Calculated properties

When gaseous Pt(CO)2(PF3) (name: dicarbonyl(trifluorophosphine)platinum) is calculated with G0W0@ωB97X-D3(BJ)//ωB97X-D3(BJ) (remark: not checked against measurements), the ionization energy of occupied level 13, counted from the highest, degenerate levels grouped is 19.6 eV, the ionization energy of occupied level 14, counted from the highest, degenerate levels grouped is 22.7 eV, the ionization energy of occupied level 15, counted from the highest, degenerate levels grouped is 35.4 eV, the ionization energy of occupied level 16, counted from the highest, degenerate levels grouped is 38.4 eV and the ionization energy of occupied level 17, counted from the highest, degenerate levels grouped is 39.9 eV.
When the protolytic elimination of HCl from WOCl4 + CH3SH to form WO(CH3S)Cl3 in the gas phase is calculated with transition-state theory with Eckart tunneling on ωB97M-V//ωB97X-D3(BJ) (remark: this method missed its lab check on rates), the log10 per-collision reaction probability (HPL, 100 °C) is -8.3, the log10 per-collision reaction probability (HPL, 200 °C) is -7.6, the log10 per-collision reaction probability (HPL, 300 °C) is -7.2 and the log10 per-collision reaction probability (HPL, 400 °C) is -6.8.
When the wet-etch step in which HF in water breaks the V-O bond of the V2O5 cluster model VO(OH)2-OVO(OH)2 (with 3 extra explicit water molecules and 1 M etchant, route where the new group first attaches to the metal) is calculated with ωB97M-V/SMD//B3LYP-D4 (remark: this method missed its lab check; the metal has fewer neighbors than in many solids, so may react far more easily than its film; the metal may hold too few waters; ωB97M-V's barriers on metals are below measured ones; forms with a further bridge, which can be much lower, were left out), the gas-phase electronic contribution to ΔG‡ at 25 °C is 7.1 kJ/mol, the continuum solvation term of the activation Gibbs energy ΔG‡ at 25 °C is -35.7 kJ/mol, the vibrational zero-point term in the activation Gibbs energy at T = 25 °C is 15.4 kJ/mol, the thermal enthalpy contribution to the Gibbs free energy of activation at 25 °C is -2.3 kJ/mol and the -TΔS term in the Gibbs free energy barrier at 25 °C is 59.2 kJ/mol.
When SiH3N(CH3)2(ads) → SiH2N(CH3)2(ads) + H(ads) on Si-terminated tetragonal MoSi2(112), CO-precovered at 8.1 nm⁻² (supercell area of 1.24 nm²) is calculated with harmonic transition-state theory on r2SCAN+rVV10//rev-vdW-DF2 (remark: the same calculation in rev-vdW-DF2 missed its lab check on clean surfaces' barriers; the layer has a lower arrangement that the search missed; the surface itself rearranges; counts from the reactant's rearranged layer; the top may be too high, as its layer is in a higher form than the reactant's; may include a further rebuilding of the surface; only an estimate, as no saddle converged; may be too fast, as any rise to the separated fragments isn't counted), the log10 of the reactive sticking probability at 300 °C, assuming no blocking by the layer is -10.1.